Calculated properties

| Crystal | Symmetry | System | Functional | Remark | Result |
|---|---|---|---|---|---|
| aqueous conversion of [Ce(SO4)2(H2O)5] (distorted capped square antiprismatic, singlet, ligand bound by 4 sulfuryl O) to [Ce(SO4)2(H2O)4] (dodecahedral, singlet, ligand bound by 4 sulfuryl O) | - | balanced by liquid water; ligand, in any protonation state: sulfate | LC-ωPBE-D3(BJ)/SMD//B3LYP-D4 with no outer waters | not checked against measurements | standard-state Gibbs free energy change (25 °C) -0.3 kJ mol⁻¹ |
| acetylacetone (enol) adsorbed on Si0.5Ge0.5(100)-(2×1), with one H on each dimer atom | - | not dissociated, surface concentration 0.82E14 cm-2 | r2SCAN+rVV10 | one random arrangement of the alloy; at best metastable, as a reacted form is lower in r2SCAN+rVV10 | shortest adsorbate-surface O(ads)···Ge(surf) contact (non-bonded) 3.27 Å; largest change in oxygen-hydrogen bond length on adsorption -0.018 Å |
| 4H-SiC | - | complex of carbon-site fluorine and nitrogen at an interstitial site (F_C–N_i), 4H polytype, charge +1, spin 1/2, on the hexagonal site of C, about Cs symmetry, nucleus: Si with 1 N at 1.78 Å and 3 C at 1.86 to 1.87 Å, 1.78 Å from the atom with the most spin | HSE06 | a lower, rearranged state exists; the isotropic part lacks core polarization | ²⁹Si isotropic hyperfine coupling constant 22.2 MHz; anisotropic part b of the silicon-29 hyperfine interaction (where A∥ = a + 2b) 0.25 MHz |
| Sr-Tl compound Sr3Tl5 | No. 63 | r2SCAN-relaxed structure, b < a < c | r2SCAN + SOC + Boltzmann transport with a constant mean free path | not checked against measurements | transverse orbital magnetoresistance Δρ/ρ at Bλ = 100 T nm (averaged over three axes) 4.0 %; transverse orbital magnetoresistance Δρ/ρ at Bλ = 1000 T nm (averaged over three axes) 84 %; orbital Δρ/ρ (B ∥ I, three-axis average, Bℓ = 100 T nm) 1.4 %; orbital Δρ/ρ (B ∥ I, three-axis average, Bℓ = 1000 T nm) 28 % |
| alpha-Ge | - | substitutional sulfur atom (S_Ge) | DD-RSH-CAM | an unsure finite-size correction; this method missed its lab check on levels | zero-phonon line for hole capture in charge state 0 0.40 eV; relaxation energy for hole capture in charge state 0 0.10 eV; average vibrational quantum for hole capture by a center of charge 0 25 meV; lower-bound Huang-Rhys factor for capture of a hole by the defect with charge 0 3.9; classical barrier height Eb for nonradiative h⁺ capture at q = 0 0.24 eV; vertical emission energy for radiative hole capture by the 0 state 0.31 eV |
| amorphous In-Ga-Zn oxide (In:Ga:Zn = 4:1:1) | - | O atom (neighbours In at 2.03 Å (which has 5 O), In at 2.09 Å (5 O), In at 2.19 Å (6 O); 2.68 Å from the defect) at an O vacancy (charge +2; the missing O was bonded to 3 In and 1 Ga; nearest metals Ga at 2.1 Å, In at 2.5 Å, In at 2.5 Å, In at 2.6 Å and Zn at 2.8 Å), 1 eV broadening, energy scale calibrated to ZnO's measured peak | r2SCAN with a full core hole | such values missed their lab check; a learned potential made the glass | O K-edge onset energy (σ = 0.25 Mb) 530.72 eV; O K-edge absorption centroid position in the 528–548 eV window 538.11 eV; 1st peak energy in O K-XANES (of 3 peaks) 531.7 eV; hν at the 2nd of 3 O K-edge absorption maxima 536.8 eV; energy of the 3rd of 3 peaks in the O K-edge XAS spectrum 538.6 eV |
| gaseous Si(GeH3)(OMe)3 | - | name: (germyl)trimethoxysilane | ωB97X-D3(BJ) | - | Hirshfeld atomic charge of Si 0.43 e; Hirshfeld charge on the germyl ligand -0.03 e; least positive Hirshfeld partial charge on a methoxide ligand -0.14 e; maximum methoxo ligand charge (Hirshfeld) -0.13 e |
| gallium oxide Ga2O3 | No. 12 | (-111)-oriented surface, β-gallia-type structure, axes b < c < a, β = 104°, 16.1 Å slab, relaxed in the 1×1 cell, cut between atomic planes 0.30 Å apart, with O outermost on both sides, for the Ga atom 0.85 Å below the outermost atom | r²SCAN | - | z − z_bulk (z along the outward surface normal) -0.05 Å; displacement parallel to the surface from the ideal bulk site 0.09 Å; net Bader charge 1.94 e; nearest Ga–O separation 1.832 Å |
| wurtzite GaN with 16.7% Y on the cation sublattice | - | ε = 0% (biaxial), (0001) film, Ga40Y8N48 SQS supercell, collective wurtzite-to-wurtzite inversion via the layered-hexagonal geometry | r²SCAN | not checked against measurements | polarization switching barrier 439.5 meV per formula unit; energy difference between the reversed and initial states at fixed dopant positions 2.8 meV per formula unit |
| reaction Ru(Me-amd)* → Ru(CH3NC(CH3)NCH2)* + H* on Ru(10-11) | - | Me-amd: N,N'-dimethylacetamidinate | rev-vdW-DF2 | this method missed its lab check | reaction barrier measured from the adsorbed reactant 0.60 eV |
| surface reaction Ti(NH2)(HI)I2_ads → Ti(NH2)I2_ads + HI_ads at the N/Ti-terminated (100) surface of TiN | - | - | r2SCAN+rVV10//rev-vdW-DF2 | this method puts whole depositions too far uphill; a bond is so stretched that an adsorbate may be little more than its pieces | ΔE of reaction with adsorbates at infinite separation 0.18 eV |
| the gas-phase dissociative ionization e⁻ + Zn(OiPr) → Zn + OiPr⁺ (rearranged) + 2 e⁻ | - | - | PBE0-D3(BJ)//ωB97X-D3(BJ) | not checked against measurements | 0 K thermochemical threshold energy 6.86 eV |